Simulation summary

When an O vacancy near the interface of SiO2 on the polar faces of Al0.25Ga0.75N (3.0 Å into the amorphous SiO2 from interface 1, the metal face, (0001), of Al0.25Ga0.75N against SiO2, total charge 0, reaction: Si-Si + a free H atom → Si• + H-Si, or a bridge of H) is calculated with HSE06 + transition-state theory with a kT/h prefactor (remark: one path at one site in one model; not checked against measurements), the log10 of the zero-point-corrected forward rate per second (at 125 °C) is 10.0, the log10 of the zero-point-corrected forward rate per second (at 400 °C) is 11.4, the log10 of the zero-point-corrected reverse rate per second (at 125 °C) is 5.0 and the log10 of the zero-point-corrected reverse rate per second (at 400 °C) is 8.5.

When a Si dangling bond (backed by one Ge, one O and one Si) near the interface of SiO2 on Si0.5Ge0.5(001) strained to Si (0.7 Å into the Si0.5Ge0.5 from interface 2, total charge -1, reaction: Si-H → H in one of that atom's back bonds) is calculated with r²SCAN + transition-state theory with a kT/h prefactor (remark: one path at one site in one model; a carrier stays in the bands, so the reacting atoms have another charge; the same calculation in HSE06 missed its lab check), the log10 of the zero-point-corrected forward rate per second (at 125 °C) is -9.6 and the log10 of the zero-point-corrected forward rate per second (at 400 °C) is -0.2.

When an unbroken Si–Si bond near the interface of SiO2 with relaxed Si0.25Ge0.75(001) (0.7 Å into the Si0.25Ge0.75 from interface 2, total charge 0, reaction: Si-Si + HF → Si-F + H-Si) is calculated with r²SCAN+rVV10 + transition-state theory with a kT/h prefactor (remark: one path at one site in one model; an end point may not be fully relaxed; not checked against measurements), the log10 of the zero-point-corrected forward rate per second (at 125 °C) is -5.7, the log10 of the zero-point-corrected forward rate per second (at 400 °C) is 2.1, the log10 of the zero-point-corrected reverse rate per second (at 125 °C) is -8.1 and the log10 of the zero-point-corrected reverse rate per second (at 400 °C) is 0.7.

We ran HISS + transition-state theory with a kT/h prefactor on an O vacancy near the interface of HfO2 on SiO2 on Si(001) (0.3 Å into the Si from interface 1, the upper (001) face of Si against SiO2, total charge 0, reaction: Si-Si + NH3 → Si-NH2 + H-Si) (remark: one path at one site in one model; the molecule starts bonded to another atom; not checked against measurements) and found that its log10 of the zero-point-corrected forward rate per second (at 125 °C) is -36.4 and its log10 of the zero-point-corrected forward rate per second (at 400 °C) is -16.0.

When an O vacancy near the interface of SiO2 on GaN(1-100) (0.7 Å into the amorphous SiO2 from interface 1, total charge +2, reaction: H in the O vacancy + H on a nearby anion → the vacancy + H2) is calculated with HSE06 + transition-state theory with a kT/h prefactor (remark: one path at one site in one model; the H2 is bound to the site; not checked against measurements), the log10 of the zero-point-corrected forward rate per second (at 125 °C) is 7.3, the log10 of the zero-point-corrected forward rate per second (at 400 °C) is 9.8, the log10 of the zero-point-corrected reverse rate per second (at 125 °C) is 4.2 and the log10 of the zero-point-corrected reverse rate per second (at 400 °C) is 8.0.

We ran HISS + transition-state theory with a kT/h prefactor on a near-interface C dangling bond with three Si back-bonds at SiO2 on both polar faces of 4H-SiC, in model 3 (0.8 Å into the 4H-SiC from interface 2, the C face, (000-1), of 4H-SiC against SiO2, total charge 0, reaction: C-H → bare C + H on a nearby anion) (remark: one path at one site in one model; the same calculation in HSE06 missed its lab check) and found that its log10 of the zero-point-corrected forward rate per second (at 125 °C) is -26.5 and its log10 of the zero-point-corrected forward rate per second (at 400 °C) is -10.2.

When an As dangling-bond defect (two As–Ga back bonds, one As–Al) in the interfacial region of Al2O3 on As-terminated GaAs(001) (1.0 Å into the GaAs from interface 2, the lower As-terminated (001) face of GaAs against Al2O3, total charge 0, reaction: As-H + H2O → As-OH + H2) is calculated with HISS + transition-state theory with a kT/h prefactor (remark: one path at one site in one model; more than one step, with one saddle converged; not checked against measurements), the log10 of the zero-point-corrected forward rate per second (at 125 °C) is -23.6, the log10 of the zero-point-corrected forward rate per second (at 400 °C) is -8.4, the log10 of the zero-point-corrected reverse rate per second (at 125 °C) is -26.3 and the log10 of the zero-point-corrected reverse rate per second (at 400 °C) is -10.1.

We ran HISS + transition-state theory with a kT/h prefactor on an O vacancy near the a-SiO2/monolayer-MoS2 interface (3.2 Å into the amorphous SiO2 from interface 1, total charge 0, reaction: Si-Si + H2O → Si-OH + H-Si) (remark: one path at one site in one model; an end point may not be fully relaxed; may include a change elsewhere in the stack; the reactants have a lower arrangement; not checked against measurements) and found that its log10 of the zero-point-corrected forward rate per second (at 125 °C) is -1.7 and its log10 of the zero-point-corrected forward rate per second (at 400 °C) is 4.5.

We ran HSE06 + transition-state theory with a kT/h prefactor on oxygen vacancy (V_O) close to the interface between amorphous La2O3 and amorphous SiO2 (1.2 Å into the amorphous SiO2 from interface 1, total charge 0, reaction: Si-Si + HF → Si-F + H-Si) (remark: one path at one site in one model; may include a change elsewhere in the stack; not checked against measurements) and found that its log10 of the zero-point-corrected forward rate per second (at 125 °C) is -5.5 and its log10 of the zero-point-corrected forward rate per second (at 400 °C) is 2.2.

We ran HSE06 + transition-state theory with a kT/h prefactor on an O vacancy near the interface of Al2O3 on Al0.25Ga0.75N(0001) (1.1 Å into the amorphous Al2O3 from interface 2, the N face, (000-1), of Al0.25Ga0.75N against Al2O3, total charge +2, reaction: among the atoms of H in the O vacancy + H on a nearby anion, a step that breaks Al-O, Al-O, O-Al and O-H and forms O-H) (remark: one path at one site in one model; a more direct path may be much lower; not checked against measurements) and found that its log10 of the zero-point-corrected forward rate per second (at 125 °C) is -7.8, its log10 of the zero-point-corrected forward rate per second (at 400 °C) is 0.9, its log10 of the zero-point-corrected reverse rate per second (at 125 °C) is -12.1 and its log10 of the zero-point-corrected reverse rate per second (at 400 °C) is -1.7.

When a Si dangling bond (backed by three Si, a model of the Pb1 centre) near the interface of SiO2 on Si(001) (model 3) (1.0 Å into the Si from interface 1, total charge 0, reaction: Si-H → H in one of that atom's back bonds) is calculated with RPBE + transition-state theory with a kT/h prefactor (remark: one path at one site in one model; the same calculation in HSE06 missed its lab check), the log10 of the zero-point-corrected forward rate per second (at 125 °C) is -9.6 and the log10 of the zero-point-corrected forward rate per second (at 400 °C) is -0.2.

When a single oxygen vacancy near the interface between (100)-oriented orthorhombic Hf0.5Zr0.5O2 and the amorphous Al2O3 beneath it (2.1 Å into the orthorhombic Hf0.5Zr0.5O2 from interface 1, total charge +1, reaction: H in the O vacancy → the vacancy + H on a nearby anion) is calculated with r²SCAN + transition-state theory with a kT/h prefactor (remark: one path at one site in one model; not checked against measurements), the log10 of the zero-point-corrected forward rate per second (at 125 °C) is -26.4 and the log10 of the zero-point-corrected forward rate per second (at 400 °C) is -10.1.

We ran HISS + transition-state theory with a kT/h prefactor on a dangling bond on a Ge atom bound to three Si atoms in the vicinity of the unstrained Si0.75Ge0.25(001)–SiO2 interface (0.5 Å into the Si0.75Ge0.25 from interface 2, total charge +1, reaction: Ge-H + H on an anion → bare Ge + H2) (remark: one path at one site in one model; may include a change elsewhere in the stack; the same calculation in HSE06 missed its lab check) and found that its log10 of the zero-point-corrected forward rate per second (at 125 °C) is 5.0, its log10 of the zero-point-corrected forward rate per second (at 400 °C) is 8.5, its log10 of the zero-point-corrected reverse rate per second (at 125 °C) is 8.6 and its log10 of the zero-point-corrected reverse rate per second (at 400 °C) is 10.6.

We ran r²SCAN + transition-state theory with a kT/h prefactor on a regular Si-N bond near the interface of Si4O5N2 on Si(001) (0.9 Å into the Si from interface 1, total charge 0, reaction: Si-N + H2 → Si-H + H-N) (remark: one path at one site in one model; not checked against measurements) and found that its log10 of the zero-point-corrected forward rate per second (at 125 °C) is -4.6, its log10 of the zero-point-corrected forward rate per second (at 400 °C) is 2.8, its log10 of the zero-point-corrected reverse rate per second (at 125 °C) is -13.1 and its log10 of the zero-point-corrected reverse rate per second (at 400 °C) is -2.2.

When a single oxygen vacancy near the interface between (100)-oriented orthorhombic HfO2 and the amorphous SiO2 beneath it (0.7 Å into the orthorhombic HfO2 from interface 1, total charge +2, reaction: H in the O vacancy + H on a nearby anion → the vacancy + H2) is calculated with HISS + transition-state theory with a kT/h prefactor (remark: one path at one site in one model; not checked against measurements), the log10 of the zero-point-corrected forward rate per second (at 125 °C) is -1.4, the log10 of the zero-point-corrected forward rate per second (at 400 °C) is 4.7, the log10 of the zero-point-corrected reverse rate per second (at 125 °C) is 10.2 and the log10 of the zero-point-corrected reverse rate per second (at 400 °C) is 11.5.

When a dangling bond of Si3≡Si• type near the Si(001)/HfO2 interface (0.6 Å into the Si from interface 1, the upper (001) face of Si against HfO2, total charge -1, reaction: Si-H → H in one of that atom's back bonds) is calculated with r²SCAN + transition-state theory with a kT/h prefactor (remark: one path at one site in one model; a carrier stays in the bands, so the reacting atoms have another charge; the same calculation in HSE06 missed its lab check), the log10 of the zero-point-corrected forward rate per second (at 125 °C) is -4.4 and the log10 of the zero-point-corrected forward rate per second (at 400 °C) is 2.9.

We ran HSE06 + transition-state theory with a kT/h prefactor on a Si dangling bond (backed by three N) near the interface of Si3N4 on the polar faces of Al0.25Ga0.75N (5.1 Å into the amorphous Si3N4 from interface 2, the N face, (000-1), of Al0.25Ga0.75N against Si3N4, total charge 0, reaction: among the atoms of Si-H + NH3, a step that breaks Si-H, Si-H and N-H and forms Si-H, Si-H and H-N) (remark: one path at one site in one model; a more direct path may be much lower; not checked against measurements) and found that its log10 of the zero-point-corrected forward rate per second (at 125 °C) is -9.6, its log10 of the zero-point-corrected forward rate per second (at 400 °C) is -0.2, its log10 of the zero-point-corrected reverse rate per second (at 125 °C) is -9.6 and its log10 of the zero-point-corrected reverse rate per second (at 400 °C) is -0.2.

When a near-interfacial O vacancy in the am-Al2O3/SnO(001) heterostructure (7.6 Å into the SnO from interface 1, total charge 0, reaction: the O vacancy + H2 → 2 H on its cations) is calculated with HSE06+D3(BJ) + transition-state theory with a kT/h prefactor (remark: one path at one site in one model; not checked against measurements), the log10 of the zero-point-corrected forward rate per second (at 125 °C) is 10.1, the log10 of the zero-point-corrected forward rate per second (at 400 °C) is 11.5, the log10 of the zero-point-corrected reverse rate per second (at 125 °C) is -0.4 and the log10 of the zero-point-corrected reverse rate per second (at 400 °C) is 5.3.

We ran HSE06+D3(BJ) + transition-state theory with a kT/h prefactor on an O vacancy near the a-Al2O3/monolayer-WSe2 interface (3.2 Å into the amorphous Al2O3 from interface 1, total charge +1, reaction: H in the O vacancy → the vacancy + H on a nearby anion) (remark: one path at one site in one model; an end point may not be fully relaxed; may include a change elsewhere in the stack; a higher saddle may be missing; not checked against measurements) and found that its log10 of the zero-point-corrected forward rate per second (at 125 °C) is -23.7 and its log10 of the zero-point-corrected forward rate per second (at 400 °C) is -8.5.

We ran HISS + transition-state theory with a kT/h prefactor on a dangling bond of Ge3≡Ge• type near the Ge(001)/GeO2 interface (0.9 Å into the Ge from interface 1, total charge 0, reaction: Ge-Cl + H2O → Ge-OH + HCl) (remark: one path at one site in one model; not checked against measurements) and found that its log10 of the zero-point-corrected forward rate per second (at 125 °C) is 1.7 and its log10 of the zero-point-corrected forward rate per second (at 400 °C) is 6.5.

We ran r²SCAN+rVV10 + transition-state theory with a kT/h prefactor on a regular arsenic-arsenic bond near the interface of Al2O3 with the arsenic-terminated (001) face of In0.5Ga0.5As (1.2 Å into the In0.5Ga0.5As from interface 1, the upper As-terminated (001) face of In0.5Ga0.5As against Al2O3, total charge 0, reaction: among the atoms of As-As + NH3, a step that breaks As-Al, O-Al and N-H and forms As-H) (remark: one path at one site in one model; a more direct path may be much lower; the reactants have a lower arrangement; not checked against measurements) and found that its log10 of the zero-point-corrected forward rate per second (at 125 °C) is 0.9 and its log10 of the zero-point-corrected forward rate per second (at 400 °C) is 6.0.